{"compound": "1T'-TaTe2", "space_group": "C2/m", "method": "rev-vdW-DF2", "ΔEf [eV per atom]": -0.3}
{"compound": "Al4GeO8", "space_group": "C2/m", "system": "(001)-oriented surface, thickness t = 22.7 Å", "method": "PBE0@PBE", "IP [eV]": 8.4}
{"compound": "GaSb", "space_group": "P3m1", "system": "neutral Ga antisite on the Sb site, 36-site supercell, μ_Ga at the Ga-rich limit", "method": "GGA-PBEsol", "remark": "doubtful: it includes the strain energy of another functional's geometry", "E_f [eV]": 0.8}
{"compound": "ordered Mg0.5Zn0.5O", "space_group": "P3m1", "experiment": "Mg0.5Zn0.5O (alloy): band gap = 4.5 eV (film)", "method": "HSE03", "calculated widest DOS gap near the Fermi level EF [eV]": 3.081, "calculated HOMO-LUMO energy gap ΔEHL [eV]": 3.081}
{"compound": "Al2GaInP4", "space_group": "Pm", "system": "neutral In interstitial, 32-atom supercell, referenced to the pure elements", "method": "MACE-MPA-0 (machine-learned potential)", "E_f [eV]": 2.4}
{"compound": "InAlO3", "space_group": "Cm", "method": "MACE-MPA-0 (machine-learned potential)", "VRH shear modulus G [GPa]": 39.05, "Young's modulus (Voigt–Reuss–Hill average) [GPa]": 102.2, "Poisson's ratio from the Hill-averaged bulk and shear moduli": 0.308, "longitudinal acoustic velocity (polycrystalline average) [km/s]": 5.133, "shear sound speed (polycrystalline) [km/s]": 2.703, "Debye characteristic temperature from elastic data [K]": 395.3}
{"compound": "SnAuIn3", "space_group": "Cm", "system": "(010)-oriented surface, thickness t = 5.2 Å", "method": "GGA-PBEsol", "⟨dNN⟩ [Å]": 2.948, "height difference between the highest and lowest nuclei in the film [Å]": 3.409, "shortest interatomic distance [Å]": 2.854}
{"compound": "stannite-type SnCdCu2Te4", "system": "substitutional Zn impurity at the Cu site, substituted fraction x = 1/8", "method": "GGA-PBEsol", "cell length a [Å]": 6.269, "unit-cell parameter c [Å]": 12.20, "⟨dNN⟩ (dopant site, 4-fold coordination) [Å]": 2.651, "per-atom volume change ΔV/V0 [%]": 1.146}
{"compound": "Na2Ag2Cl3Br", "space_group": "Pmm2", "system": "neutral Cl antisite on the Br site, biaxial ε∥ = +2.4%, (001) plane in the ordered lattice's basis, cell size 32 atoms, μi at pure-element values", "method": "GGA-PBE", "E_f [eV]": -0.3}
{"compound": "GaTlTe2", "space_group": "I4/mcm", "method": "BLYP", "VRH shear modulus G [GPa]": 9.66, "Young's modulus (Voigt–Reuss–Hill average) [GPa]": 24.98, "elastic constant C11 [GPa]": 27.21, "elastic constant C12 [GPa]": 16.63, "elastic constant C13 [GPa]": 11.11, "elastic constant C33 [GPa]": 52.65}
{"compound": "WMoSe3Te", "space_group": "P3m1", "system": "neutral W vacancy, 24-atom cell, from the pure elements", "method": "r2SCAN+rVV10", "remark": "doubtful: it includes the strain energy of another functional's geometry", "E_f [eV]": 3.3}
{"compound": "R8 Si", "system": "substitutional Ge dopant (site 2 of 2), substituted fraction x = 1/32", "method": "PET-OMat-S (machine-learned potential)", "substitutional energy [eV]": 0.2}
{"compound": "B3 ZnO", "system": "(110)-oriented surface, thickness t = 4.9 Å", "method": "PET-OMat-S+D3(BJ) (machine-learned potential)", "γ_surf [J/m^2]": 1.3}
{"compound": "MoPt2-type Pt2V", "space_group": "Immm", "system": "(100)-oriented surface, thickness t = 9.6 Å", "method": "GGA-PBE", "electron work function [eV]": 4.7}
{"compound": "TiO2-B", "system": "(100)-oriented surface, thickness t = 5.8 Å", "experiment": "TiO2 (rutile, P42/mnm): mean surface energy = 2.2 J/m² (calorimetry)", "method": "PBE+U", "γ_surf [J/m^2]": 0.5}
{"compound": "ordered Hf0.5Ti0.5O2", "space_group": "P2/c", "system": "(001)-oriented surface, thickness t = 7.6 Å", "method": "GGA-PBEsol", "γ_surf [J/m^2]": 1.2}